{"formula": "Fe5PtPdNi", "sg": "Amm2", "xc": "PBEsol+DMFT", "largest persistent d-electron local moment in the paramagnet [μ_B]": 2.247, "highest instantaneous on-site magnetic moment of the d electrons [μ_B]": 2.609}
{"formula": "CoIrSc2", "sg": "P4/mmm", "xc": "PBEsol+DMFT", "largest persistent d-electron local moment in the paramagnet [μ_B]": 0.292, "highest instantaneous on-site magnetic moment of the d electrons [μ_B]": 1.445, "mass enhancement m*/m": 1.495}